DFT results

An I atom occupying a Se lattice site in a sheet of HfSe$_{2}$ (-0.8% in-plane biaxial strain, 1 in 24 substituted) was studied in PBEsol (remark: doubtful), where its substitution energy equals 0.2 eV. A P atom occupying a S lattice site in ordered In$_{0.5}$Ga$_{0.5}$S$_{0.25}$Se$_{0.75}$ [P3m1, #156] (substituted fraction x = 1/4) was studied in PBE+D3(BJ), where its substitution energy equals 1.5 eV. Within SCAN, a Se atom occupying a S lattice site in ordered PbTe$_{0.5}$S$_{0.5}$ [R$\bar{3}$m, #166] (-1.5% biaxial strain in the (0001) plane (cubic {111}), 1 in 7 substituted) is found to have a substitution energy of 0.0 eV. Within PBE, a Sb atom occupying a Hg lattice site in ordered Cd$_{0.5}$Hg$_{0.5}$S$_{0.5}$Se$_{0.5}$ [R3m, #160] (biaxially strained by -1.5% in the ordered crystal's own (0001) plane, 1 out of 7) (remark: doubtful: it includes the strain energy of another functional's geometry) is found to have a substitution energy of 1.2 eV. Within PBE, an Al atom occupying a Si lattice site in TaTiSi$_{2}$ [Immm, #71] (biaxially strained by +1% in the ordered crystal's own (010) plane, 1 out of 16) (remark: doubtful) is found to have a substitution energy of 0.2 eV. A Zn atom occupying a Ga lattice site (next to 2 As and 2 P) in ordered GaP$_{0.75}$As$_{0.25}$ [P$\bar{4}$m2, #115] (substituted fraction x = 1/16) was studied in PBE (remark: doubtful: it includes the strain energy of another functional's geometry), where its substitution energy equals 0.7 eV. Within rev-vdW-DF2, a Pb atom occupying a Ga lattice site (site 1 of 2) in defect chalcopyrite Ga$_{2}$ZnTe$_{4}$ (substituted fraction x = 1/10) (remark: doubtful: it includes the strain energy of another functional's geometry) is found to have a substitution energy of 1.0 eV. Within PBEsol, Se substituting for N (next to 4 Hf and 2 Zr) in HfZrN2 [P4/mmm] (1 in 16) is found to have a substitution energy of 4.8 eV. Within PET-OMat-S (machine-learned potential), a Pb atom occupying a Bi lattice site (site 1 of 3) in tsumoite (BiTe) (substituted fraction x = 1/18) (remark: doubtful: it includes the strain energy of another functional's geometry) is found to have a substitution energy of -0.4 eV. Within r2SCAN, an I atom occupying a Te lattice site in ordered Sn$_{0.5}$Ge$_{0.5}$Se$_{0.5}$Te$_{0.5}$ [R3m, #160] (substituted fraction x = 1/7) (remark: doubtful: it includes the strain energy of another functional's geometry) is found to have a substitution energy of 0.7 eV. A Zn atom occupying a Ga lattice site (next to 1 In and 3 Se) in ordered In$_{0.25}$Ga$_{0.75}$Se$_{0.75}$S$_{0.25}$ [P3m1, #156] (substituted fraction x = 1/12) was studied in LDA (remark: doubtful: it includes the strain energy of another functional's geometry), where its substitution energy equals 0.6 eV. Within PBE, In substituting for Sc in thortveitite (Sc2Si2O7) [C2/m] (1 in 6) is found to have a substitution energy of 5.1 eV. Within MACE-MPA-0 (machine-learned potential), Si substituting for Al (5-fold site) in LaAgAl3 [I4mm] (1 in 27) is found to have a substitution energy of -0.2 eV. Sn substituting for Ga in Sc2InGaO6 [R3] (1 in 4) was studied in PET-OMat-S (machine-learned potential), where its substitution energy equals 1.0 eV. An Al atom occupying a Ge lattice site (4-fold site) in ordered Ge$_{2.5}$Si$_{0.5}$N$_{4}$ [R$\bar{3}$m, #166] (substituted fraction x = 1/10) was studied in r2SCAN, where its substitution energy equals -1.0 eV. Cu substituting for Zn in MgZnO2 [Cm] (under -1.5% of biaxial strain in the (10-10) plane ({211} on the underlying cubic axes), 1 in 9) was studied in PBEsol, where its substitution energy equals 2.6 eV.